Ti3NiIr2Zn2Al (Amm2) by r²SCAN => Zn 3d PDOS per atom integrated over occupied states 9.9, Zn 3d-band center vs. E$_F$ (occupied states) -7.22 eV, Al 3p PDOS per atom integrated over occupied states 2.5, Al 3p-band center vs. E$_F$ (occupied states) -3.43 eV